Q: What does one-shot HSE06 on r2SCAN+rVV10 orbitals and geometries give for a free-standing (010)-cut slab of Pbca TiO2 (brookite) containing 6 layers of metal atoms (9.2 x 5.4 x 5.1 Å reference cell for hkl, uncovered surfaces) (remark: not checked against measurements; one-shot gaps come out too wide in this compound; the k-mesh can miss a band edge)?
A: The depth of the conduction band minimum below the vacuum level, averaged over both faces is 3.66 eV and the calculated energy band gap (counting any surface states) is 4.62 eV.

Task: estimate the r2SCAN+rVV10 result for a free-standing (111) slab of polar orthorhombic (Pca21) HfO2 with 5 cation layers (polar axis along c, 3 HCl adsorbed on each surface per 45 Å² cell) (remark: the same calculation in HSE06 missed its lab check; sensitive to the arrangement of H; the k-mesh can miss a band edge).
Answer: ionization energy (IE) from the bulk VBM at the face with positive polarization charge 7.52 eV and ionisation energy I from bulk E_v at the surface with negative bound charge 9.21 eV

Q: What does transition-state theory on rev-vdW-DF2//r2SCAN+rVV10 give for the reaction H* + H* → H2(g) (recombinative desorption; both atoms leave one Si atom) with both atoms from the first of two neighbouring top atoms that aren't dimerised (SiH-H and SiH-H) on strained Si(001)-2x1:H (−1.5% in-plane, negative for compression) (2.29 nm² simulation cell) (remark: r2SCAN+rVV10 missed its lab check on barriers; a higher saddle may lie on the way)?
A: The log10(k/s⁻¹) at 400 °C is 1.1, the log10(k/s⁻¹) at 600 °C is 4.3, the log10(k/s⁻¹) at 800 °C is 6.3 and the log10(k/s⁻¹) at 1000 °C is 7.7.

Q: What does rev-vdW-DF2//r2SCAN+rVV10 give for the reaction Ru(EtCp)2 → C14H17Ru* + H* (by C-H scission; Ru(EtCp)2 = bis(ethylcyclopentadienyl)ruthenium) at a full inhibitor layer of bis(dimethylamino)dimethylsilane (bound by SiMe2(NMe2)2 → SiC6H17N2* + ½ H2; 1.9 per nm²) on Ru(0001) (clean surface) (1.57 nm² periodic slab model) (remark: not checked against measurements; the inhibitors move aside, over an unknown barrier)?
A: The ΔE, separated reactants → adsorbed products is -0.16 eV.

Q: What does ωB97M-V/SMD//B3LYP-D4 with 12 explicit outer waters give for aqueous [TeO(C6H4O2)(OH)3]⁻ (octahedral, singlet, ligand bound by 2 phenolic O; ligand, in any protonation state: catecholate)?
A: The total charge on the outer waters from IAO population analysis is -0.28 e.

Task: estimate the r2SCAN+rVV10 result for a Hf atom (in C12H34HfN4; bonded to 4 N, and to O of the surface) of reacted Hf(NEtMe)4 (turned into C12H34HfN4 (with H2 from the slab, on O)) on OH-terminated α-cristobalite SiO2(101) bearing 4.9 single Si–OH groups per square nanometer (at a coverage of 0.61/nm²) (remark: other products may be lower).
Answer: length of the shortest hafnium–nitrogen bond 2.01 Å, longest Hf–N bond length 2.41 Å, adsorbate–substrate bond distance d(Hf–O) 1.99 Å and vertical distance above the highest heavy atom of the adsorbate-free surface 2.0 Å

Q: What does optB88-vdW//rev-vdW-DF2 give for CoCl* + H* → Co* + HCl* on CoAl(110) (mixed Al/Co termination) (remark: the same calculation in rev-vdW-DF2 missed its lab check; the program warned about an electronic state; no saddle was found on the path; the top lies below the separated reactants or products)?
A: The activation energy along the proposed path, from separately adsorbed reactants is 1.92 eV.

Q: What does PBEsol + Kubo-Greenwood give for randomly placed Ti atoms on Si sites in TiSi2 (Fddd) (2.9 per 100 lattice sites, or 4% of the Si sites, atoms at rest, averaged over directions) (remark: not checked against measurements)?
A: The residual (zero-temperature) resistivity is 72.8 micro-ohm cm and the residual resistivity per unit defect concentration is 25 μΩ cm per % of sites.